Computed values

Formula, Symmetry, System, Functional, Remark, Result
monoclinic HfO2, P21/c, "Si on Hf's site next to a vacancy of O, on the O site with 3 Hf neighbours at a mean 2.08 Å, net spin 0 μB at charge +2 and 1 μB at charge +1", r2SCAN + one-dimensional multiphonon theory with HSE06 coupling, "one charge is never the lowest (negative U); other routes probably dominate; such values missed their lab check badly, and real capture can be far faster", direct multiphonon capture cross-section at 300 K (electron capture at charge +2) 4.3e-15 cm²
wurtzite GaN, P63mc, "interstitial F next to interstitial H, net spin 1 μB at charge +1 and 0 μB at charge 0, in a metastable form at charge 0", HSE06 + one-dimensional multiphonon theory, "the same atoms are lower as another defect; other routes probably dominate; such values missed their lab check badly, and real capture can be far faster", direct multiphonon capture cross-section at 300 K (electron capture at charge +1) 2.1e-18 cm²; direct multiphonon capture cross-section at 150 K (electron capture at charge +1) 1.5e-18 cm²; direct multiphonon capture cross-section at 450 K (electron capture at charge +1) 4e-18 cm²; direct multiphonon capture coefficient at 300 K (electron capture at charge +1) 5.5e-11 cm³/s; activation energy of the capture cross-section near 300 K (electron capture at charge +1) 0.03 eV
4H-SiC, P63mc, "C on Si's site next to Mg on Si's site, on the hexagonal site of Si and the quasi-cubic site of Si, net spin 2 μB at charge 0 and 1 μB at charge -1, in a metastable form at charge -1", HSE06 + one-dimensional multiphonon theory, "the spin is unsure; from an extrapolated curve; near or past the s-wave limit, so it only shows fast capture; such values missed their lab check badly, and real capture can be far faster", direct multiphonon capture cross-section at 300 K (hole capture at charge -1) 1.8e-14 cm²; direct multiphonon capture cross-section at 150 K (hole capture at charge -1) 3.2e-14 cm²; direct multiphonon capture cross-section at 450 K (hole capture at charge -1) 1.5e-14 cm²; direct multiphonon capture coefficient at 300 K (hole capture at charge -1) 1.6e-07 cm³/s; activation energy of the capture cross-section near 300 K (hole capture at charge -1) -0.02 eV
diamond cubic Si, Fd-3m, "In on Si's site next to Te on Si's site, net spin 0 μB at charge +1 and 1 μB at charge 0", HSE06 + one-dimensional multiphonon theory, "depends on the cell's size; from an extrapolated curve; near or past the s-wave limit, so it only shows fast capture; such values missed their lab check badly, and real capture can be far faster", direct multiphonon capture cross-section at 300 K (electron capture at charge +1) 3.5e-13 cm²; direct multiphonon capture cross-section at 150 K (electron capture at charge +1) 4.3e-13 cm²; direct multiphonon capture cross-section at 450 K (electron capture at charge +1) 2.8e-13 cm²; direct multiphonon capture coefficient at 300 K (electron capture at charge +1) 7.3e-06 cm³/s; activation energy of the capture cross-section near 300 K (electron capture at charge +1) -0.01 eV
quartz (SiO2), "P3221, no. 154", "substitutional carbon impurity at the oxygen site next to potassium at an interstitial site, net magnetization 2 μB (q = +1), 1 μB (q = 0), metastable geometry for q = +1", DD-r2SCAN + one-dimensional multiphonon theory with HSE06 coupling, "one vibration describes it poorly; the carrier changes its orbital on the way; from an extrapolated curve; such values missed their lab check badly, and real capture can be far faster", direct multiphonon capture cross-section at 300 K (hole capture at charge 0) 3.6e-18 cm²
bixbyite Y2O3, -, "substitutional zinc impurity at the yttrium site, Y site in a shell of 6 O, mean radius 2.28 Å, charge states -2 and -3 with net moments of 1 μB and 0 μB respectively", HSE06 + one-dimensional multiphonon theory, "it has rearranged away from the named sites; one charge is never the lowest (negative U); such values missed their lab check badly, and real capture can be far faster", direct multiphonon capture cross-section at 300 K (electron capture at charge -2) 8e-20 cm²; direct multiphonon capture cross-section at 150 K (electron capture at charge -2) 3.7e-22 cm²; direct multiphonon capture cross-section at 450 K (electron capture at charge -2) 9.7e-19 cm²; direct multiphonon capture coefficient at 300 K (electron capture at charge -2) 1.3e-12 cm³/s; activation energy of the capture cross-section near 300 K (electron capture at charge -2) 0.18 eV
monoclinic ZrO2, "P21/c, no. 14", "substitutional technetium impurity at the zirconium site, total magnetic moment 3 μB for q = 0 and 2 μB for q = -1", DD-r2SCAN + one-dimensional multiphonon theory with HSE06 coupling, "from an extrapolated curve; such values missed their lab check badly, and real capture can be far faster", direct multiphonon capture cross-section at 300 K (electron capture at charge 0) 9.5e-17 cm²
α-Al2O3, "R-3c, no. 167", "aluminum interstitial, net magnetization 1 μB (q = 0), 0 μB (q = -1), metastable geometry for q = 0", r2SCAN + one-dimensional multiphonon theory with HSE06 coupling, "such values missed their lab check badly, and real capture can be far faster", direct multiphonon capture cross-section at 300 K (electron capture at charge 0) 3.7e-16 cm²
beta-Ga2O3, "C2/m, no. 12", "substitutional osmium impurity at the gallium site, Ga site in a shell of 6 O, mean radius 2.00 Å, charge states +2 and +1 with net moments of 3 μB and 2 μB respectively", HISS + one-dimensional multiphonon theory with HSE06 coupling, "from an extrapolated curve; other routes probably dominate; depends on where the coupling is taken; such values missed their lab check badly, and real capture can be far faster", direct multiphonon capture cross-section at 300 K (electron capture at charge +2) 5.2e-23 cm²
InGaZnO4, P2/m, "Ga on Zn's site next to a vacancy of Zn, with its cations ordered, net spin 1 μB at charge +2 and 0 μB at charge +1", HISS + one-dimensional multiphonon theory with HSE06 coupling, "one charge is never the lowest (negative U); other routes probably dominate; such values missed their lab check badly, and real capture can be far faster", direct multiphonon capture cross-section at 300 K (electron capture at charge +2) 1.1e-15 cm²
cubic In2O3, -, "substitutional arsenic impurity at the oxygen site, net magnetization 0 μB (q = +3), 1 μB (q = +2), metastable geometry for q = +3", HISS + one-dimensional multiphonon theory with HSE06 coupling, "it has rearranged away from the named sites; a lower electronic state was found; one charge is never the lowest (negative U); one vibration describes it poorly; from an extrapolated curve; other routes probably dominate; such values missed their lab check badly, and real capture can be far faster", direct multiphonon capture cross-section at 300 K (electron capture at charge +3) 3.4e-20 cm²
zinc-blende SiGe, -, "missing germanium atom next to a missing germanium atom, ordered-alloy cell, N↑ − N↓ equivalent to 0 μB with defect charge 0 and 1 μB with defect charge -1", HISS + one-dimensional multiphonon theory with HSE06 coupling, "the same atoms are lower as another defect; the spin is unsure; may be a broken-symmetry spin state; from an extrapolated curve; other routes probably dominate; such values missed their lab check badly, and real capture can be far faster", direct multiphonon capture cross-section at 300 K (hole capture at charge -1) 3.6e-16 cm²